1. BN (F-43m), Cu on B's site, charge -1, spin 1/2, about Cs symmetry, nucleus: N with 3 B at 1.49 to 1.51 Å and 1 Cu at 1.82 Å, 1.82 Å from the atom with the most spin: HSE ¹⁴N principal hyperfine coupling constant (smallest in magnitude) 0.56 MHz, principal component of A(¹⁴N) with the second-largest magnitude 0.73 MHz, principal ¹⁴N hyperfine coupling constant of largest magnitude 12.5 MHz, core polarisation term of the ¹⁴N isotropic HFCC -3.40 MHz